Simulation summary

| Compound | Symmetry | System | Method | Remark | Result |
|---|---|---|---|---|---|
| bare Ru(0001) | - | reaction Ta(NMe2)5 → Ta(NMe2)4* + NMe2* (Ta(NMe2)5 = pentakis(dimethylamido)tantalum) at a full inhibitor layer of aniline (bound by aniline → C6H6N* + ½ H2; 1.9 per nm²), 1.57 nm² cell | rev-vdW-DF2//r2SCAN+rVV10 | not checked against measurements; a product has no bond to the surface, and might desorb | reaction energy to the adsorbed products, relative to the separated reactants -0.33 eV |
| Al5W | P6322 | Al on W's site | r2SCAN + dilute-defect thermodynamics with r2SCAN vibrations | not checked against measurements | log10 of the equilibrium defect site fraction (per lattice site) at 400 °C, on-stoichiometry -10.8; base-10 logarithm of the equilibrium number of defects per lattice site at 400 °C in off-stoichiometric material with 0.2 at.% excess aluminum -2.7; base-10 logarithm of the equilibrium number of defects per lattice site at 400 °C in off-stoichiometric material with 0.2 at.% excess tungsten -20.4 |
| ZrSiO4 | I41/amd, no. 141 | nitrogen substituting for oxygen, q = 0, S = 1/2, approximate Cs symmetry | r2SCAN on HSE06 geometries | - | total net spin on nitrogen atoms 0.85 electrons; total net spin on oxygen atoms 0.16 electrons; total net spin on silicon atoms 0.01 electrons; total net spin on zirconium atoms -0.02 electrons |
| 4H-SiC | P63mc, no. 186 | vacancy–vacancy defect pair (V_C–V_Si), 4H polytype, charge +1, spin 3/2, on the hexagonal site of C and the hexagonal site of Si, about C3v symmetry, nucleus: C with 4 Si at 1.88 to 1.89 Å, 2.91 Å from the atom with the most spin, mean of 6 alike | HSE06 | a state with opposed spins is lower; not HSE06's ground state | isotropic ¹³C hyperfine coupling constant 6.66 MHz; anisotropic ¹³C HFC A_aniso (A∥ = A_iso + 2A_aniso) 1.62 MHz; Voronoi spin population of the atom 0.043 electrons; s-orbital spin population in the atom's PAW sphere 0.004 electrons; p-projected spin magnetization within the atom's PAW sphere 0.024 electrons |
| monoclinic ZrO2 | P21/c | interstitial F, net spin 2 μB at charge +1 and 1 μB at charge 0, in a metastable form at charge +1 | HSE06 + one-dimensional multiphonon theory | the same atoms are lower as another defect; the host also self-traps holes; near or past the s-wave limit, so it only shows fast capture; such values missed their lab check badly, and real capture can be far faster | hole capture cross-section σp at 300 K via direct multiphonon emission, defect charge q = 0 before capture 1.5e-13 cm²; hole capture cross-section σp at 150 K via direct multiphonon emission, defect charge q = 0 before capture 1.9e-13 cm²; hole capture cross-section σp at 450 K via direct multiphonon emission, defect charge q = 0 before capture 1.4e-13 cm²; direct multiphonon rate coefficient for hole capture at T = 300 K into the defect with initial charge q = 0 9.4e-07 cm³/s; local Arrhenius activation energy of the cross-section for capturing a hole at charge 0, near 300 K -0.01 eV |
| reaction cyclo[CH2CH2CH2CHCHCH]* → chd* + H* on Al-terminated γ-TiAl(110) | - | chd: 1,3-cyclohexadiene | RPBE//rev-vdW-DF2 | - | intrinsic activation energy of the surface step, from the adsorbed reactant 1.19 eV |
| a-InGaZnO4 model prepared by cooling at 270 K/ps | - | O atom (bonded to 2 In and 1 Ga; 3.77 Å from the defect) at an O vacancy (charge 0; the missing O was bonded to 1 In and 2 Zn; nearest metals Zn at 1.7 Å, Zn at 1.7 Å, In at 2.5 Å, Ga at 3.6 Å and Zn at 3.6 Å) | HSE06 on r2SCAN geometries | such values missed their lab check; a learned potential made the glass | ¹⁷O quadrupolar coupling constant C_Q 4.69 MHz |
| amorphous Al2O3 with 7.2 OH/nm² | - | reaction O-H* + MoO2Cl2 → O-MoO2Cl* + HCl at a full inhibitor layer of iodoethane (bound by EtI + H* → C2H5* + HI; 4.5 per nm²), surface cell area 1.11 nm² | r2SCAN+rVV10 | an unconfirmed saddle; one patch of a glass that a learned potential made; the slab has a lower form | Bader charge on the reacting O atom in the transition state -1.49 e; Bader charge on the reacting H atom in the transition state 0.51 e; Bader charge on the reacting Mo atom in the transition state 2.58 e; Bader charge on the reacting Cl atom in the transition state -0.63 e |
| transition state of the gas-phase ligand exchange Cu(iPr-amd) + SiH2Cl2 → CuCl + SiH2ClN(C(CH3)(NCH(CH3)2))(CH(CH3)2) | - | singlet path; iPr-amd: N,N'-diisopropylacetamidinate | ωB97X-D3(BJ) | - | incipient Si–N bond distance 2.60 Å; Mayer bond order (MBO) of the Si–N bond being formed 0.22 |
| Mo | Im-3m, no. 229 | substitutional Pb on the Mo site at the maximum of the generalized stacking fault energy (GSFE) curve for 1/2[11-1] slip on the (112) plane | r2SCAN | - | net atomic charge of Pb from Bader analysis, site nearest the fault plane -0.38 e; d_min(Pb–X) at the site nearest the fault plane, X = any neighboring atom 2.782 Å; Bader charge of Pb far from the fault -0.40 e; nearest-neighbor distance of Pb far from the fault 2.821 Å; relaxation volume at a bulk-like site far from the fault plane 6.3 Å³ |
| bare rhodium(111) | - | reaction BuSH → SBu* + H* (by S-H scission; BuSH = butanethiol), A = 0.99 nm², P = 10 Pa | transition-state theory on optB88-vdW//r2SCAN+rVV10 | r2SCAN+rVV10 missed its lab check on sticking probabilities; its electronic state is in doubt; r2SCAN+rVV10's magnetism here may be an artefact | Arrhenius Ea of the reaction from the adsorbed state at 250 °C 0.07 eV; log10 k_fwd (k_fwd in s⁻¹, adsorbed reactant) at 250 °C 11.9; common logarithm of the rate coefficient for the reverse process (per second) at 250 °C 1.9; log10 of the reactive sticking probability at 250 °C 0.0 |
| amorphous indium gallium zinc oxide with an atomic ratio of In:Ga:Zn = 2:2:1 | - | Ga atom (bonded to 4 O at 1.80 to 1.89 Å) (the higher in coupling of 2 such), pristine, quenched model 4 | LAK on r2SCAN geometries | such values missed their lab check; a learned potential made the glass | nuclear quadrupole coupling constant C_Q of ⁷¹Ga -16.7 MHz |
| pair of neutral Be and K atoms in vacuum | - | head-on approach along the lowest potential curve found, at the stated c.m. energy | scalar-relativistic LDA | not checked against measurements | apsis of the collision at 1 eV 2.173 Å; apsis of the collision at 3 eV 1.765 Å; apsis of the collision at 10 eV 1.289 Å; apsis of the collision at 30 eV 0.992 Å; apsis of the collision at 100 eV 0.701 Å; apsis of the collision at 300 eV 0.4553 Å |
| gas-phase dissociative ionization e⁻ + LaCl2(OiPr) → LaCl2 + OiPr⁺ (rearranged) + 2 e⁻ | - | - | r2SCAN-D4//ωB97X-D3(BJ) | not checked against measurements | thermodynamic energy threshold E_thr at 0 K 10.50 eV |
| cleavage of hydrogen from surface-bound SiH2N(CH3)2, with SiHN(CH3)2 and H both staying adsorbed, on tetragonal MoSi2(112) terminated by silicon | - | - | r2SCAN+rVV10//rev-vdW-DF2 | the same calculation in rev-vdW-DF2 missed its lab check | intrinsic activation energy of the surface step, from the adsorbed reactant 0.75 eV |
| wurtzite AlN with B on 8.33% of the cation sites, with the dopants confined to every second basal plane | - | stress-free, Al44B4N48 cell, single domain | PBEsol | not checked against measurements | stiffness tensor element c11 392 GPa; stiffness tensor element c12 140 GPa; stiffness tensor element c13 112 GPa; stiffness tensor element c33 370 GPa; stiffness tensor element c44 117 GPa |
| bare (001) surface of C54-TiSi2 | - | C atom (bonded to 3 H and C; one of 4 alike) of intact adsorbed SiH2(NEt2)2, adsorbed at a surface density of 0.64 × 10¹⁴ per cm² | PBEsol ΔSCF on r2SCAN+rVV10 geometries | not checked against measurements; the thin slab distorts; the surface is metastable, as it has a lower form; partly dissociated, with a bond stretched by over 18% | core-level C 1s binding-energy shift (relative to C bonded to 3 H and C in gaseous SiH2(NEt2)2, after adding the adsorbate-free surface's work function) -1.40 eV |
| AlH(CH3)Cl* → AlH(CH3)* + Cl* on Al/Sc-terminated Al3Sc(111) | - | - | rev-vdW-DF2 | this method puts whole depositions too far uphill | ΔE_rxn (species adsorbed separately) -0.33 eV |
| excess Mo atom in non-crystalline In2O3 | - | defect charge +6, ensemble average over cells | r2SCAN+rVV10 on r2SCAN geometries | not checked against measurements; a learned potential made the glass; a saddle is unconfirmed; a lower path may be missing | overall barrier to travel 10 Å from the most stable position 5.46 eV |
| amorphous InGaO_x (In/Ga = 1/5) | - | O atom (of a hydroxyl; neighbours Ga at 1.83 Å (which has 4 O), Ga at 2.07 Å (5 O); H at 0.983 Å; 0.98 Å from the defect) at interstitial H (charge +1; as a hydroxyl; nearest metals Ga at 2.3 Å, Ga at 2.6 Å, Ga at 2.6 Å, Ga at 2.7 Å and Ga at 2.9 Å) | r2SCAN | not checked against measurements; a learned potential made the glass; without the cell's charged background, about 0.2 eV higher per unit of positive charge; with the core hole its sign may differ | initial-state O 1s core-level shift (CLS) from the mean O binding energy in the defect-free film 0.38 eV; O 1s binding energy shift without final-state effects, relative to the same atom in the absence of the defect 1.08 eV |
| one Ni atom on defect-free freestanding single-layer 1T-TiS2 | - | adatom at its binding site | r2SCAN+rVV10 | this method missed its lab check | normal distance to the central plane of the 2D layer 1.79 Å |
| amorphous Ga2O3 (a-Ga2O3) | - | O atom (bonded to 3 Ga; 3.48 Å from the defect) at an O vacancy (charge +2; the missing O was bonded to 3 Ga; nearest metals Ga at 2.2 Å, Ga at 2.3 Å, Ga at 2.7 Å, Ga at 3.3 Å and Ga at 3.8 Å) | HSE06 on r2SCAN geometries | such values missed their lab check; a learned potential made the glass | ¹⁷O quadrupolar coupling constant C_Q 5.20 MHz |
| Si | Fd-3m | interstitial Fe at the Lomer edge dislocation, Burgers vector 1/2⟨110⟩, line along ⟨110⟩, glide plane (001), core structure: 5/7 ring, one defect per 15.4 Å of line | HSE06 on r2SCAN geometries | not checked against measurements; the crystal between the cell's cores is strongly sheared | most stable charge state at the dislocation core with the Fermi level at mid-gap 1 e; most stable charge state in the bulk with the Fermi level at mid-gap 1 e; Fermi level above the bulk VBM at which the defect at the core changes between charge states +1 and 0 0.78 eV; Fermi level above the bulk VBM at which the defect in the bulk changes between charge states +1 and 0 0.75 eV |
| Ga-doped rocksalt AlN with 50% of the cation sites substituted | - | unstressed, disorder represented by a single Al24Ga24N48 quasirandom cell | HSE06 on r2SCAN+rVV10 geometries | the same calculation in r2SCAN+rVV10 missed its lab check | energy relative to the wurtzite phase 666.4 meV per formula unit |